Simulation summary

Formula	Symmetry	System	Method	Density of states within about 0.4 eV of the Fermi level [states/eV per atom]	Energy relative to the ferromagnetic start [meV per Ni atom]
Pd4Ni	R-3m	no spin	DFT-r2SCAN	1.771	381.0